r2SCAN+U predicts that MgMnTi2O6 in R3 (at 600 K) has a lattice thermal conductivity within one 100 nm grain (a) of 3.6 W/(m K), a lattice thermal conductivity within one 100 nm grain (b) of 3.6 W/(m K) and a lattice thermal conductivity within one 100 nm grain (c) of 3.0 W/(m K).
r2SCAN+rVV10 gives MgSrBaSbP in Cmc2_1 a rms displacement along one axis at 298 K (Ba) of 0.111 Å, a rms displacement along one axis at 298 K (Sr) of 0.103 Å, a rms displacement along one axis at 298 K (Mg) of 0.106 Å, a rms displacement along one axis at 298 K (Sb) of 0.097 Å and a rms displacement along one axis at 298 K (P) of 0.103 Å.
r2SCAN with spin–orbit coupling predicts that conduction electrons in yttrium disulfide in C2/m has a Seebeck coefficient at 900 K (doping 1e+18 per cm³) of -637 μV/K, a Seebeck coefficient at 900 K (doping 1e+19 per cm³) of -440 μV/K, a Seebeck coefficient at 900 K (doping 1e+20 per cm³) of -262 μV/K and a Seebeck coefficient at 900 K (doping 1e+21 per cm³) of -146 μV/K.
r2SCAN predicts that cubic perovskite PdRbF3 (remark: without LO-TO splitting) has a top optical phonon of 431 cm⁻¹.